Calculated properties

*SiCl2OH → *SiClOH + *Cl on Mo3Si(110) (Si-terminated) | rev-vdW-DF2 (remark: not checked against measurements) | reaction energy for separately adsorbed reactants and products 0.15 eV
V_O in a-In-Zn-O (In:Zn = 1:2), mean over 8 sites with 2 In + 2 Zn around the O site | DFT-HSE06 (remark: a learned potential made the glass; not checked against measurements; the RPA puts such levels lower in energy; leaves out sites that trap nothing; some of its traps are shallow in r2SCAN, and may ionise in a larger cell) | (0/2+) thermodynamic transition level below the conduction band edge -0.38 eV | ε(+2/0) below the CBM, with both charge states at the same site -0.15 eV
Cu in Fm-3m, Ga on Cu's site at the intrinsic stacking fault on (111) | PBEsol on r²SCAN geometries (remark: not checked against measurements) | ΔE_seg (site adjacent to the fault plane, nearest position, negative = segregation favored) -0.068 eV
vacancy-compensated Mn-doped HfO2 in the antipolar Pbca structure, 3.12% Mn on cation sites, 1.56% V_O on O sites, stress-free, one quasi-random Hf31MnO63 cell | DFT-r2SCAN (remark: not checked against measurements) | ΔE relative to the polar Pca2_1 phase -13.2 meV per formula unit
amorphous InGaZnO4 (cooled at 3 K/ps), Zn atom (bonded to 5 O at 1.88 to 2.47 Å), defect-free, quenched sample 3 | HSE06 on r²SCAN geometries (remark: such values missed their lab check; a learned potential made the glass) | ⁶⁷Zn NMR quadrupolar coupling parameter C_Q -28.0 MHz
amorphous phase of In-Ga-Zn-O with 1:1:2 cation stoichiometry, Ga atom (bonded to 4 O; 3.97 Å from the defect) at an O vacancy (charge 0; the missing O was bonded to 2 Ga and 1 Zn; nearest metals Ga at 1.5 Å, Ga at 1.8 Å, Ga at 3.2 Å, Zn at 3.3 Å and Zn at 3.4 Å) | DFT-r2SCAN (remark: such values missed their lab check; a learned potential made the glass; includes a lasting rearrangement of the glass) | ⁷¹Ga quadrupole coupling constant (C_Q) -25.3 MHz | quadrupolar asymmetry 0.51
silicon, N in an interstitial position (N_i), charge +1, C2v symmetry, local vibrational mode: the highest of 2, mainly a stretch of Si-N | RPBE at r²SCAN's lattice | ω_harm (64-site cell, 1 k-point) 846 1/cm
near-interface Ge dangling bond (back bonds: 2 Ge, 1 O) in HfO2 on Ge(001), 0.4 Å into the Ge from interface 2, the lower (001) face of Ge against HfO2, total charge 0, reaction: Ge• + H2 → Ge-H + H | r²SCAN+rVV10 (remark: one path at one site in one model; the released atom ends up bonded, not free; the start is hardly a minimum; not checked against measurements) | initial-state energy, E_IS, with the lone neutral dangling bond and H2 in the gas phase as the energy zero 0.67 eV
borophosphosilicate glass with three B and two P to 14 Si (modelled as Si28B6P4O75), reaction P-O + H2 → P-H + H-O of one molecule with one P-O bond, at one 1.57 Å bond picked as typical, with the attacked P bonded to 4 O, and the leaving O to 1 P and 1 Si at an angle of 128° to the bond | rev-vdW-DF2 on r²SCAN+rVV10 geometries (remark: the same calculation in r2SCAN+rVV10 missed its lab check on reaction energies; the glass is a bond-switching model) | reaction energy relative to the gas-phase molecule and the pristine glass (negative = exothermic) 0.43 eV
bare Ru(0001), O atom (bonded to H and C, and to Ru of the surface) of intact adsorbed MeOH, coverage 0.99 per nm² | RPBE ΔSCF on r²SCAN+rVV10 geometries | O 1s binding energy (referenced to the Fermi level, calibrated to one measured line) 533.06 eV
attack of HF2⁻ in water that cleaves the Si–N bond at the Si(OH)-NH corner of a Si4(NH)6 cage (a model of silicon nitride with the other corners H-capped), 3 further explicit waters, etchant at 1 mol/L, direct path with no adduct | B3LYP-D4/C-PCM (remark: this method missed its lab check; ωB97M-V's Si-N barriers are far below those from measured etch rates) | Gibbs free energy increase at 25 °C between the two points that define the ωB97M-V barrier 19.1 kJ/mol
gas-phase dissociative electron attachment e⁻ + HfCl3(NHMe) → HfCl3 + NHMe⁻ | CCSD(T)//ωB97X-D3(BJ) (remark: not checked against measurements) | thermodynamic energy threshold E_thr at 0 K 4.00 eV
zinc oxide, Mn at the Zn position (Mn_Zn), charge +1, spin 2, about Cs symmetry, nucleus: O with 1 Mn at 1.89 Å and 3 Zn at 2.00 to 2.06 Å, 1.89 Å from the atom with the most spin, mean of 2 alike | DFT-HSE06 | site-projected net spin of p character (PAW sphere) 0.021 electrons
Mo(CO)6 + O3 + H2 thermal ALD of Mo on an Mo(321) substrate, reactants dosed in the order listed, doses: 10 Pa for 2 s then 100 Pa for 10 s then 100 Pa for 10 s, with 5 s purges | a mean-field microkinetic model on r²SCAN+rVV10//rev-vdW-DF2 (worse than guessing on published processes) (remark: this model missed its lab check; every site acts as a step edge in the model; the model has no sink for the precursor's carbon, so any that stays limits growth; saturation is unsure, as dense layers rebuild the surface; self-limited growth, with solid MoO2 favoured) | net Mo loading per cycle at T = 100 °C 2.5 atoms/nm²
Mg(0001) substrate with a pseudomorphic Mo coating | r²SCAN+rVV10 (remark: this method missed its lab check on wetting) | energy per atom to add ML 1, referenced to strain-free bulk metal (negative if wetting) 2.72 eV | ΔE_f (ML 2) per atom vs. unstrained bulk metal -0.63 eV | ΔE_f (ML 3) per atom vs. unstrained bulk metal 1.16 eV | change in surface energy on adding the first monolayer, relative to the bulk metal 4.98 J m⁻² | energy released per atom on forming the first monolayer from free gas-phase atoms (positive if exothermic) 3.27 eV | subsurface burial energy of the first monolayer, per atom (negative if burial is favored) -0.95 eV
amorphous HfO2 surface with an OH density of 6.7 nm⁻², tetrakis(dimethylamido)hafnium adsorbed on a full inhibitor layer of trimethoxy(propyl)silane (bound by Si(nPr)(OMe)3 + H* → SiC5H13O2* + CH4O; 2.5 per nm²), 1.19 nm² cell, gas at 10 Pa | transition-state theory on optB88-vdW//r²SCAN+rVV10 (remark: not checked against measurements; one patch of a glass that a learned potential made; with estimated vibrations) | log10 of the equilibrium fractional coverage by the intact molecule at 250 °C, ignoring reactions -7.3
low quartz (silica), C–N defect pair (C_Si–N_O), charge 0, spin 1/2, about C1 symmetry, nucleus: Si with 4 O at 1.61 to 1.64 Å, 3.62 Å from the atom with the most spin | PBEsol on HSE06 geometries | spin density integrated over the atom's Voronoi cell 0.003 electrons
Rh adatom on Ti(0001) | r²SCAN+rVV10 (remark: this method missed its lab check on barriers) | lowest hopping diffusion barrier 0.217 eV
gaseous VCp2⁺, triplet, cation of: bis(cyclopentadienyl)vanadium | PBE0-D3(BJ)//ωB97X-D3(BJ) (remark: the singlet is spin-contaminated, so the true gap is probably about twice this) | relative electronic energy of the singlet (triplet = 0) 0.37 eV
Si–O bond scission by water in the aqueous phase for silicon oxynitride modeled as the Si(NH2)3-OSiH3 cluster, 3 further explicit waters, in pure water, an alternative to the lowest path found, associative path | ωB97M-V/C-PCM//B3LYP-D4 (remark: this method missed its lab check) | overall free-energy barrier ΔG‡ (25 °C, largest climb from the reactants or any earlier minimum) 80.9 kJ/mol
surface reaction NH3_ads → NH2_ads + H_ads on single-crystal Rh(211) | rev-vdW-DF2 (remark: this method missed its lab check) | activation energy from the adsorbed reactant 0.86 eV | apparent activation barrier, referenced to the gas-phase reactant -0.34 eV
gas-phase Al(CH3)2Cl + AlH3 ligand-exchange product complex before dissociation into AlH(CH3)Cl and AlH2(CH3), singlet | ωB97M-V//ωB97X-D3(BJ) (remark: not checked against measurements) | enthalpy change from the free reactants at 298 K -125.8 kJ/mol
anatase TiO2 supercell of 8 formula units with 1 Er and 1 Ta substituting for Ti, lowest arrangement found, stress-free, space group P1, the ideal anatase cell's axes a ≤ b | r²SCAN+rVV10 (remark: this method missed its lab check; the cell is polar, so this may be a frozen ferroelectric's response) | wavenumber of the soft transverse optical phonon polarised along a 136 1/cm | frequency of the b-polarised soft phonon 95 1/cm | frequency of the c-polarised soft phonon 272 1/cm | soft-mode dielectric strength normalised to the sum over all polar phonons (E ∥ a) 0.18 | relative weight of the soft mode in the phonon part of the permittivity (E ∥ b) 0.14 | soft-mode share of the c-axis lattice permittivity 0.20
the gas-phase reaction GaMe2Ph → GaMe2 + Ph | a collision-limit estimate on ωB97M(2)//PBE0-D3(BJ) (remark: not checked against measurements) | upper-bound log10 k(p→∞) at 200 °C, with k in s⁻¹ -22.0 | upper-bound log10 k(p→∞) at 300 °C, with k in s⁻¹ -14.8 | upper-bound log10 k(p→∞) at 400 °C, with k in s⁻¹ -9.7
BaNi2Ge2 in I4/mmm, #139, r2SCAN structure | LAK | ρλ along the a axis at constant λ 10.7 ×10⁻¹⁶ Ω m² | ρλ along the c axis at constant λ 29.3 ×10⁻¹⁶ Ω m² | ρλ (constant λ, from direction-averaged σ) 13.6 ×10⁻¹⁶ Ω m²
AlN(0001) with 75% of the surface Al atoms terminated by OH and 25% by H2O, etch step *Al + *OH + HF(g) → *Al-F + H2O(g) (HF turning OH into H2O), 1.00 nm² cell | transition-state theory on HSE06-D3(BJ)//r²SCAN+rVV10 (remark: not checked against measurements; other bonds change too; the polar slab has an unscreened field; the surface is metastable, as it has a lower form) | log10 of the rate constant (s⁻¹) from the adsorbed state at 25 °C 2.0 | log10 of the rate constant (s⁻¹) from the adsorbed state at 250 °C 6.4 | log10 of the rate constant (s⁻¹) from the adsorbed state at 600 °C 8.7
the aqueous cleavage of the In-N bond of In(OH)2(H2O)-NHIn(OH)2(H2O) (a cluster model of InN) by F⁻, 3 further explicit waters, etchant at 1 mol/L, a path on which the metal first binds the new group | LC-ωPBE-D3(BJ)/SMD//B3LYP-D4 (remark: this method missed its lab check; the metal has fewer neighbors than in many solids, so may react far more easily than its film; the metal may hold too few waters; ωB97M-V's barriers on metals are below measured ones; forms with a further bridge, which can be much lower, were left out) | overall free-energy barrier ΔG‡ (25 °C, largest climb from the reactants or any earlier minimum) 72.6 kJ/mol | log10 of the Eyring rate constant per bond (s⁻¹) at 25 °C and 1 M etchant 0.1
Ar–Y pair (neutral atoms, isolated), lowest electronic state found, head-on collision, by centre-of-mass energy | scalar-relativistic LDA (remark: not checked against measurements) | turning-point distance for a collision energy of 1 eV 2.245 Å | turning-point distance for a collision energy of 3 eV 1.997 Å | turning-point distance for a collision energy of 10 eV 1.693 Å | turning-point distance for a collision energy of 30 eV 1.398 Å | turning-point distance for a collision energy of 100 eV 1.073 Å | turning-point distance for a collision energy of 300 eV 0.805 Å
the reaction SiF* + H* → HF* + Si* on Ru/Si-terminated CsCl-type RuSi(110) | rev-vdW-DF2 (remark: this method missed its lab check) | activation barrier from reactants adsorbed at infinite separation 2.02 eV
Ar–Bi pair (neutral atoms, isolated), lowest electronic state found, spin-unrestricted | scalar-relativistic ωB97M-V (remark: unlike r2SCAN's) | twice the total spin projection (2S_z) at 0.5 Å 1
single Ag adatom on free-standing pristine monolayer 1H-MoS2 under 2% biaxial tensile strain | HSE06+rVV10 on r²SCAN+rVV10 geometries (remark: the same calculation in r2SCAN+rVV10 missed its lab check) | binding strength at the deepest site, measured from the isolated atom (positive if bound) 0.86 eV | saddle-point energy for permeation relative to the free atom 3.57 eV
rutile titanium dioxide in P42/mnm, #136, H–H defect pair (H_i–H_i), charge +2, C1 symmetry | RPBE at r²SCAN's lattice (remark: the perfect host has unstable modes in r2SCAN) | length of the shortest H–O bond at the defect center 0.984 Å | r(H···O) to the closest acceptor faced by the other of the two H in the defect 2.029 Å | 2nd shortest d(H–O) at the defect 0.985 Å | H···O distance from one of the defect's two H atoms to the nearest acceptor it faces 1.978 Å